surface dissociation step AlCl2F* + * → AlCl2* + F* on Al/Rh-terminated RhAl(110) | harmonic transition-state theory on r²SCAN+rVV10//rev-vdW-DF2 (remark: the same calculation in rev-vdW-DF2 missed its lab check on barriers) | decadic logarithm of the forward rate coefficient in s⁻¹ at 200 °C: 4.2 | decadic logarithm of the forward rate coefficient in s⁻¹ at 300 °C: 5.8 | decadic logarithm of the forward rate coefficient in s⁻¹ at 400 °C: 7.0 | log10 of the reverse rate constant in s⁻¹ at 300 °C, per site at unit coverages: 10.9 | common logarithm of the reaction probability per molecule striking the surface from the gas at 300 °C: 0.0
amorphous GaZnO_x (Ga/Zn = 2/1), O atom (bonded to 2 Ga and 1 Zn; 3.68 Å from the defect) at an O vacancy (charge +2; the missing O was bonded to 3 Ga; nearest metals Ga at 2.2 Å, Ga at 2.2 Å, Ga at 2.8 Å, Ga at 3.3 Å and Zn at 3.4 Å) | HSE06 on r²SCAN geometries (remark: such values missed their lab check; a learned potential made the glass; includes a lasting rearrangement of the glass) | ¹⁷O NMR quadrupolar coupling parameter C_Q: 5.71 MHz
2H-MoS2, Cu at the Mo position | r²SCAN+rVV10 with HSE06 band edges (remark: this method missed its lab check) | highest stable defect charge state: 0.00 e | lowest stable defect charge state: -2 e
InGaZnO4 quenched into the amorphous state at 3 K ps⁻¹, Ga atom (bonded to 4 O; 3.46 Å from the defect) at an O vacancy holding two H (charge 0; as two H on metals; the missing O was bonded to 2 In and 1 Zn; nearest metals In at 2.0 Å, In at 2.1 Å, Zn at 2.2 Å, Ga at 2.9 Å and Zn at 3.3 Å) | DFT (r2SCAN) (remark: not checked against measurements; a learned potential made the glass; with the core hole its sign may differ) | Ga 1s BE shift (initial state only) vs. mean Ga BE of the defect-free film: -0.24 eV | initial-state Ga 1s core-level binding energy shift relative to the same atom in the defect-free structure: -0.01 eV